Relaxed structures from a DFT study of Te on Sb's site at the Sb core of the 90° Shockley partial in GaSb (F-43m)

They can include metastable forms and reference structures, such as a clean host or a free molecule. Learned potentials proposed many of the starting structures, and made any amorphous part.

The defect in the dipole's cell (Ga288Sb287Te, charge +1, net moment 1 μB), relaxed in r2SCAN:
576
Lattice="21.2393 -21.3152 0.0118 23.7565 21.3152 -0.032 0 0 17.3492" pbc="T T T"
Sb 22.119 -18.205 0.01
Ga 24.596 -17.306 0.012
Sb 16.971 -14.638 0.007
Sb 24.485 -14.649 0.01
Ga 19.48 -13.75 0.012
Ga 26.952 -13.715 0.005
Sb 11.876 -11.106 0.018
Sb 19.44 -11.088 0.011
Sb 26.917 -11.073 0.005
Ga 21.948 -10.208 0.009
Sb 29.425 -7.559 0.004
Sb 21.976 -7.549 0.013
Ga 24.481 -6.66 0.012
Ga 31.915 -6.696 0.015
Ga 9.306 -6.622 0.016
Ga 16.978 -6.649 0.003
Sb 9.215 -3.956 0.018
Sb 17.099 -3.986 0
Sb 24.588 -4.002 0.017
Sb 31.968 -4.04 0.037
Ga 4.152 -3.102 0.014
Ga 19.649 -3.111 0.008
Ga 27.09 -3.106 0.019
Sb 19.999 -0.462 0.009
Sb 27.39 -0.457 -0.007
Ga 1.235 0.452 0.027
Ga 22.509 0.458 -0.003
Sb 22.847 3.104 0.006
Sb 38.35 3.06 -0.004
Sb 15.515 3.232 0.004
Ga 25.37 4.011 0.009
Ga 40.845 4.019 -0.017
Ga 17.994 4.052 0.006
Sb 33.086 6.579 0.014
Sb 18.067 6.685 0.008
Sb 25.497 6.669 0.004
Ga 28.019 7.548 0.009
Ga 35.617 7.51 -0.012
Ga 20.55 7.563 0.001
Sb 13.122 10.187 -0.016
Sb 20.576 10.211 0.001
Sb 28.063 10.212 0
Ga 15.611 11.04 0.023
Ga 23.063 11.108 -0.007
Ga 30.581 11.095 0.009
Sb 23.026 13.764 -0.015
Sb 30.557 13.766 -0.007
Ga 18.059 14.572 -0.02
Ga 25.519 14.656 -0.015
Sb 25.413 17.315 -0.024
Ga 20.412 18.181 -0.022
Sb 3.776 -0.446 0.095
Ga 8.597 0.433 0.08
Ga 33.051 3.876 0.053
Sb 15.589 13.675 0.059
Ga 34.472 -3.268 0.159
Ga 14.945 0.672 0.342
Sb 34.964 -0.688 0.64
Ga 12.655 0.661 1.344
Sb 37.605 -0.655 1.896
Sb 13.226 -3.862 2.007
Sb 11.874 3.153 2.029
Sb 30.624 -11.096 2.15
Ga 13.172 -6.552 2.096
Ga 15.854 -3.047 2.148
Sb 31.056 -0.491 2.124
Ga 42.532 0.475 2.133
Ga 7.031 4.057 2.123
Ga 14.286 4.145 2.138
Ga 9.415 7.591 2.103
Sb 21.661 17.287 2.143
Ga 24.13 18.193 2.144
Sb 18.389 -18.192 2.172
Ga 20.878 -17.291 2.179
Sb 20.75 -14.639 2.176
Sb 28.186 -14.619 2.156
Ga 15.652 -13.797 2.176
Ga 23.242 -13.754 2.175
Sb 15.647 -11.109 2.171
Sb 23.197 -11.098 2.174
Ga 33.124 -10.282 2.161
Ga 10.62 -10.167 2.19
Ga 18.171 -10.21 2.182
Ga 25.687 -10.202 2.177
Sb 33.111 -7.654 2.165
Sb 25.71 -7.55 2.177
Sb 10.634 -7.468 2.179
Sb 18.206 -7.537 2.19
Ga 20.733 -6.661 2.184
Ga 28.204 -6.673 2.171
Sb 5.458 -3.968 2.192
Sb 20.853 -3.997 2.195
Sb 28.293 -4.017 2.177
Ga 38.005 -3.266 2.152
Ga 23.376 -3.097 2.186
Ga 30.784 -3.147 2.204
Ga 7.967 -3.023 2.229
Sb 16.404 -0.43 2.249
Sb 23.671 -0.443 2.189
Ga 18.896 0.444 2.211
Ga 5.083 0.459 2.248
Ga 26.196 0.475 2.166
Sb 4.594 3.103 2.17
Sb 19.146 3.099 2.178
Sb 26.615 3.112 2.174
Ga 36.93 3.857 2.155
Ga 21.64 4 2.179
Ga 29.19 3.968 2.177
Sb 29.288 6.641 2.17
Sb 36.879 6.565 2.15
Sb 21.762 6.656 2.172
Sb 14.348 6.756 2.173
Ga 31.836 7.496 2.197
Ga 16.847 7.554 2.177
Ga 24.259 7.562 2.172
Sb 16.856 10.186 2.186
Sb 24.305 10.222 2.166
Sb 31.867 10.194 2.174
Ga 19.333 11.083 2.17
Ga 26.81 11.115 2.166
Sb 19.295 13.73 2.163
Sb 26.79 13.779 2.158
Ga 21.77 14.633 2.156
Ga 29.298 14.681 2.164
Sb 23.789 20.853 2.154
Ga 35.591 -6.819 2.263
Sb 35.564 -4.189 2.348
Sb 34.279 3 2.274
Sb 7.673 -0.359 2.415
Ga 33.521 0.437 2.557
Sb 12.667 -0.379 3.876
Ga 12.076 -2.976 4.229
Sb 41.241 -0.464 4.228
Ga 38.671 0.452 4.168
Ga 10.671 4.106 4.228
Sb 22.127 -18.202 4.347
Sb 16.968 -14.65 4.339
Sb 24.478 -14.653 4.345
Ga 19.479 -13.76 4.343
Ga 26.956 -13.766 4.34
Sb 19.444 -11.099 4.343
Sb 26.903 -11.12 4.341
Ga 29.385 -10.253 4.326
Ga 14.391 -10.161 4.329
Ga 21.952 -10.215 4.343
Sb 21.985 -7.556 4.345
Sb 29.377 -7.62 4.337
Sb 14.408 -7.467 4.305
Ga 31.877 -6.848 4.336
Ga 24.487 -6.657 4.344
Sb 31.875 -4.232 4.338
Sb 39.221 -4.071 4.344
Sb 24.603 -4.001 4.345
Ga 4.122 -3.117 4.349
Ga 27.105 -3.105 4.343
Sb 27.374 -0.451 4.332
Ga 29.869 0.441 4.275
Ga 1.254 0.461 4.327
Sb 15.434 3.102 4.284
Sb 22.859 3.106 4.348
Sb 38.32 3.093 4.305
Sb 8.201 3.227 4.326
Ga 17.922 3.978 4.34
Ga 25.382 4.014 4.343
Ga 40.842 4.005 4.299
Sb 18.037 6.631 4.343
Sb 10.652 6.736 4.257
Sb 25.51 6.676 4.338
Ga 20.524 7.529 4.339
Ga 35.626 7.505 4.33
Ga 13.126 7.6 4.339
Ga 28.035 7.562 4.334
Sb 13.115 10.224 4.342
Sb 20.563 10.182 4.333
Sb 28.088 10.235 4.33
Ga 23.049 11.09 4.335
Ga 30.611 11.143 4.332
Sb 23.016 13.748 4.326
Sb 30.622 13.832 4.325
Ga 18.057 14.595 4.337
Ga 25.507 14.64 4.325
Sb 25.393 17.297 4.315
Ga 20.415 18.198 4.302
Ga 24.603 -17.303 4.351
Sb 11.88 -11.109 4.352
Ga 16.954 -6.61 4.357
Ga 9.389 -6.502 4.356
Sb 17.041 -3.937 4.37
Sb 9.413 -3.79 4.359
Ga 19.613 -3.088 4.361
Sb 3.761 -0.457 4.352
Sb 19.965 -0.44 4.442
Ga 15.15 0.43 4.399
Ga 22.504 0.458 4.394
Sb 30.427 3.06 4.367
Sb 33.088 6.59 4.397
Ga 15.62 11.025 4.361
Sb 15.607 13.652 4.392
Ga 34.29 -3.295 4.51
Ga 33.051 3.894 4.451
Ga 8.786 0.66 4.686
Sb 33.792 -0.701 5.013
Ga 11.068 0.649 5.696
Sb 31.166 -0.662 6.295
Sb 37.691 -0.502 6.396
Ga 42.493 0.457 6.411
Sb 11.818 3.139 6.376
Ga 9.425 7.576 6.446
Sb 18.36 -18.204 6.506
Ga 20.857 -17.306 6.514
Sb 20.737 -14.649 6.516
Sb 28.184 -14.611 6.525
Ga 23.233 -13.766 6.516
Ga 15.703 -13.742 6.507
Sb 15.673 -11.071 6.494
Sb 23.187 -11.109 6.516
Sb 30.628 -11.102 6.492
Ga 33.116 -10.251 6.525
Ga 10.623 -10.169 6.52
Ga 18.194 -10.196 6.51
Ga 25.677 -10.218 6.507
Sb 25.696 -7.567 6.514
Sb 33.108 -7.625 6.532
Sb 10.634 -7.473 6.522
Sb 18.229 -7.533 6.507
Ga 20.752 -6.657 6.513
Ga 28.189 -6.707 6.509
Ga 13.168 -6.555 6.494
Sb 28.254 -4.062 6.515
Sb 5.432 -4.002 6.508
Sb 20.878 -3.999 6.512
Sb 13.215 -3.862 6.484
Ga 30.744 -3.262 6.487
Ga 37.966 -3.168 6.489
Ga 23.404 -3.098 6.518
Ga 7.928 -3.05 6.507
Sb 23.748 -0.45 6.534
Ga 26.257 0.479 6.523
Sb 4.593 3.117 6.51
Sb 19.121 3.09 6.517
Sb 26.614 3.122 6.516
Ga 14.301 4.008 6.469
Ga 21.63 3.988 6.511
Ga 29.166 4.003 6.507
Ga 37.04 3.987 6.513
Ga 7.042 4.069 6.522
Sb 21.755 6.649 6.51
Sb 14.325 6.658 6.491
Sb 29.279 6.668 6.51
Sb 36.951 6.656 6.495
Ga 16.817 7.514 6.509
Ga 24.258 7.549 6.507
Ga 31.815 7.548 6.531
Sb 16.847 10.153 6.523
Sb 24.302 10.208 6.502
Sb 31.859 10.227 6.51
Ga 19.327 11.056 6.5
Ga 26.809 11.093 6.501
Sb 19.302 13.703 6.491
Sb 26.779 13.757 6.492
Ga 21.767 14.641 6.49
Ga 29.285 14.651 6.489
Sb 21.663 17.301 6.476
Ga 24.135 18.206 6.481
Sb 23.802 20.869 6.459
Ga 35.599 -6.812 6.562
Sb 35.573 -4.182 6.611
Ga 15.807 -3.008 6.562
Sb 7.337 -0.434 6.615
Ga 18.664 0.45 6.601
Ga 4.859 0.456 6.557
Sb 34.52 3.059 6.61
Sb 16.064 -0.347 6.748
Ga 35.258 0.485 6.855
Sb 11.066 -0.412 8.207
Ga 38.899 0.426 8.544
Sb 14.445 -7.514 8.641
Sb 39.219 -4.102 8.631
Ga 11.715 -3.006 8.555
Sb 27.555 -0.455 8.624
Sb 41.387 -0.468 8.617
Ga 30.142 0.448 8.606
Sb 30.475 3.092 8.647
Ga 10.686 4.088 8.563
Sb 10.642 6.715 8.615
Ga 18.059 14.571 8.65
Ga 20.413 18.183 8.645
Sb 22.118 -18.205 8.685
Ga 24.595 -17.307 8.687
Sb 16.972 -14.638 8.681
Sb 24.484 -14.65 8.685
Ga 19.481 -13.748 8.687
Ga 26.951 -13.716 8.681
Sb 11.882 -11.095 8.692
Sb 19.443 -11.085 8.686
Sb 26.917 -11.074 8.68
Ga 14.405 -10.192 8.667
Ga 21.952 -10.204 8.685
Ga 29.409 -10.207 8.661
Sb 29.426 -7.561 8.677
Sb 21.985 -7.543 8.688
Ga 24.492 -6.653 8.686
Ga 31.918 -6.703 8.697
Ga 9.306 -6.622 8.691
Ga 16.983 -6.645 8.679
Sb 31.966 -4.053 8.694
Sb 9.214 -3.956 8.694
Sb 17.104 -3.983 8.676
Sb 24.614 -3.992 8.69
Ga 4.152 -3.102 8.69
Ga 19.655 -3.107 8.686
Ga 27.126 -3.095 8.686
Sb 20.013 -0.459 8.69
Ga 1.231 0.451 8.704
Ga 22.531 0.456 8.683
Sb 8.265 3.111 8.662
Sb 22.854 3.104 8.683
Sb 38.351 3.057 8.665
Sb 15.513 3.234 8.68
Ga 33.074 3.923 8.717
Ga 25.378 4.01 8.683
Ga 40.845 4.017 8.657
Ga 17.991 4.055 8.682
Sb 33.097 6.612 8.684
Sb 18.065 6.687 8.683
Sb 25.5 6.667 8.681
Ga 28.024 7.54 8.685
Ga 35.629 7.526 8.662
Ga 13.127 7.561 8.656
Ga 20.548 7.566 8.676
Sb 13.118 10.191 8.668
Sb 20.575 10.213 8.676
Sb 28.065 10.207 8.677
Ga 15.614 11.024 8.688
Ga 23.061 11.11 8.668
Ga 30.582 11.095 8.685
Sb 15.595 13.654 8.711
Sb 23.025 13.766 8.661
Sb 30.557 13.767 8.669
Ga 25.519 14.656 8.661
Sb 25.412 17.315 8.652
Ga 34.47 -3.281 8.822
Sb 3.773 -0.446 8.771
Ga 8.596 0.433 8.756
Ga 14.94 0.674 9.018
Sb 35.002 -0.695 9.246
Ga 12.652 0.663 10.02
Sb 37.605 -0.663 10.575
Sb 13.226 -3.861 10.681
Sb 11.872 3.154 10.704
Sb 18.385 -18.193 10.847
Sb 28.185 -14.618 10.832
Sb 15.652 -11.103 10.845
Sb 23.201 -11.095 10.85
Sb 30.622 -11.094 10.827
Ga 33.118 -10.271 10.847
Ga 28.215 -6.662 10.846
Ga 13.173 -6.551 10.771
Ga 38.02 -3.272 10.817
Ga 15.854 -3.046 10.821
Ga 26.305 0.461 10.808
Ga 42.516 0.472 10.805
Sb 4.593 3.103 10.845
Sb 26.637 3.108 10.842
Ga 36.944 3.869 10.825
Ga 7.03 4.058 10.799
Ga 14.284 4.146 10.813
Sb 29.299 6.632 10.847
Sb 36.888 6.575 10.824
Sb 21.761 6.658 10.845
Sb 14.348 6.757 10.848
Ga 9.414 7.593 10.78
Ga 24.259 7.563 10.846
Sb 24.304 10.223 10.841
Ga 19.33 11.085 10.844
Ga 26.81 11.114 10.84
Sb 19.292 13.733 10.837
Sb 26.789 13.778 10.833
Ga 21.767 14.636 10.83
Ga 29.298 14.68 10.84
Sb 21.655 17.289 10.816
Ga 24.125 18.194 10.817
Sb 23.778 20.854 10.828
Ga 20.876 -17.291 10.854
Sb 20.75 -14.638 10.852
Ga 15.659 -13.791 10.851
Ga 23.243 -13.752 10.85
Ga 10.623 -10.166 10.866
Ga 18.175 -10.205 10.857
Ga 25.691 -10.197 10.852
Sb 33.104 -7.641 10.859
Sb 10.635 -7.467 10.854
Sb 18.213 -7.532 10.865
Sb 25.72 -7.543 10.853
Ga 35.602 -6.864 10.915
Ga 20.741 -6.656 10.859
Sb 5.457 -3.968 10.868
Sb 20.868 -3.992 10.868
Sb 28.321 -4.005 10.853
Ga 23.396 -3.091 10.856
Ga 30.821 -3.137 10.872
Ga 7.966 -3.023 10.905
Sb 31.152 -0.483 10.864
Sb 16.403 -0.429 10.921
Sb 23.744 -0.442 10.85
Ga 18.894 0.447 10.882
Ga 5.082 0.459 10.923
Sb 34.297 3.04 10.929
Sb 19.145 3.102 10.852
Ga 21.64 4.002 10.85
Ga 29.212 3.953 10.852
Ga 31.842 7.501 10.874
Ga 16.845 7.556 10.853
Sb 16.854 10.188 10.862
Sb 31.868 10.197 10.85
Sb 35.601 -4.249 10.97
Sb 7.672 -0.359 11.09
Ga 33.63 0.469 11.15
Sb 12.665 -0.38 12.55
Ga 12.075 -2.977 12.903
Sb 41.233 -0.465 12.91
Ga 38.656 0.444 12.855
Ga 10.671 4.107 12.903
Sb 10.652 6.736 12.932
Sb 22.127 -18.2 13.022
Ga 24.604 -17.299 13.026
Sb 16.967 -14.652 13.014
Sb 24.481 -14.648 13.02
Ga 19.478 -13.76 13.018
Ga 26.96 -13.756 13.015
Sb 11.881 -11.11 13.027
Sb 19.445 -11.098 13.018
Sb 26.911 -11.107 13.017
Ga 14.392 -10.161 13.004
Ga 21.954 -10.213 13.018
Ga 29.394 -10.232 13.003
Sb 21.99 -7.553 13.02
Sb 29.393 -7.593 13.016
Sb 14.409 -7.466 12.979
Ga 31.884 -6.776 13.029
Ga 24.493 -6.654 13.019
Ga 16.955 -6.609 13.03
Ga 9.389 -6.503 13.032
Sb 31.923 -4.142 13.036
Sb 39.219 -4.072 13.022
Sb 24.613 -3.997 13.019
Sb 17.043 -3.936 13.041
Sb 9.412 -3.791 13.034
Ga 4.119 -3.117 13.024
Ga 19.615 -3.086 13.029
Ga 27.119 -3.105 13.016
Sb 3.757 -0.457 13.025
Sb 27.419 -0.455 13.024
Ga 29.921 0.44 13.017
Ga 1.25 0.462 12.999
Ga 22.522 0.456 13.039
Sb 15.434 3.101 12.957
Sb 22.862 3.106 13.015
Sb 38.314 3.089 12.983
Sb 8.201 3.227 13.001
Ga 17.921 3.982 13.014
Ga 25.387 4.009 13.007
Ga 40.837 4.002 12.976
Sb 18.035 6.636 13.019
Sb 25.512 6.673 13.007
Ga 20.523 7.531 13.012
Ga 35.629 7.504 13.006
Ga 13.126 7.601 13.015
Ga 28.037 7.56 13.005
Sb 13.116 10.225 13.019
Sb 20.56 10.184 13.007
Sb 28.088 10.233 13.002
Ga 15.621 11.027 13.04
Ga 23.047 11.092 13.009
Ga 30.612 11.14 13.009
Sb 23.013 13.75 13
Sb 30.622 13.83 13.001
Ga 18.055 14.595 13.013
Ga 25.504 14.641 12.998
Sb 25.388 17.298 12.989
Ga 20.413 18.199 12.979
Ga 34.4 -3.326 13.13
Sb 19.976 -0.439 13.102
Ga 15.149 0.43 13.071
Sb 30.443 3.064 13.064
Ga 33.064 3.89 13.124
Sb 33.093 6.588 13.073
Sb 15.605 13.652 13.07
Sb 34.247 -0.728 13.411
Ga 8.786 0.66 13.361
Ga 11.068 0.649 14.371
Sb 37.705 -0.503 15.108
Ga 42.494 0.456 15.087
Sb 11.819 3.139 15.051
Ga 14.303 4.005 15.142
Ga 9.426 7.579 15.12
Sb 23.803 20.87 15.135
Sb 18.359 -18.204 15.181
Ga 20.857 -17.305 15.189
Sb 20.739 -14.648 15.191
Sb 28.185 -14.608 15.199
Ga 23.235 -13.762 15.191
Ga 15.697 -13.749 15.182
Sb 15.669 -11.077 15.168
Sb 23.192 -11.104 15.19
Sb 30.63 -11.098 15.166
Ga 10.622 -10.172 15.195
Ga 18.191 -10.199 15.184
Ga 25.682 -10.207 15.182
Ga 33.116 -10.243 15.197
Sb 25.705 -7.554 15.191
Sb 33.111 -7.614 15.205
Sb 10.633 -7.475 15.196
Sb 18.225 -7.536 15.18
Ga 35.604 -6.808 15.248
Ga 20.749 -6.659 15.185
Ga 28.2 -6.684 15.188
Ga 13.167 -6.556 15.168
Sb 5.431 -4.002 15.182
Sb 20.872 -4.001 15.182
Sb 28.265 -4.031 15.2
Sb 13.215 -3.864 15.157
Ga 30.756 -3.202 15.197
Ga 37.978 -3.168 15.177
Ga 23.397 -3.1 15.186
Ga 7.927 -3.05 15.181
Ga 15.807 -3.008 15.233
Te 31.216 -0.558 15.164
Sb 23.726 -0.451 15.194
Ga 4.859 0.456 15.229
Ga 26.225 0.485 15.179
Sb 4.594 3.118 15.184
Sb 19.121 3.089 15.187
Sb 26.606 3.124 15.188
Ga 21.631 3.987 15.179
Ga 29.156 4.01 15.191
Ga 37.028 3.972 15.191
Ga 7.042 4.071 15.197
Sb 21.755 6.648 15.18
Sb 36.944 6.644 15.172
Sb 14.328 6.655 15.163
Sb 29.276 6.671 15.186
Ga 16.816 7.52 15.188
Ga 24.258 7.546 15.177
Ga 31.817 7.537 15.21
Sb 16.844 10.162 15.205
Sb 24.301 10.207 15.174
Sb 31.859 10.22 15.187
Ga 19.326 11.057 15.176
Ga 26.807 11.095 15.172
Sb 19.3 13.704 15.168
Sb 26.778 13.758 15.165
Ga 21.765 14.642 15.166
Ga 29.284 14.651 15.163
Sb 21.659 17.301 15.154
Ga 24.131 18.206 15.157
Sb 35.585 -4.181 15.3
Sb 7.337 -0.434 15.288
Ga 18.667 0.449 15.263
Sb 34.506 3.035 15.287
Sb 16.066 -0.348 15.417
Ga 35.244 0.463 15.546
Sb 11.067 -0.412 16.882
Ga 11.716 -3.006 17.229
Ga 38.923 0.438 17.233
Ga 10.687 4.087 17.236
Ga 14.399 -10.2 17.342
Ga 29.41 -10.206 17.335
Sb 14.441 -7.52 17.315
Sb 39.217 -4.103 17.321
Sb 41.401 -0.469 17.3
Ga 29.902 0.441 17.298
Sb 8.266 3.111 17.335
Sb 30.429 3.065 17.329
Sb 10.644 6.715 17.288
Ga 13.13 7.558 17.327
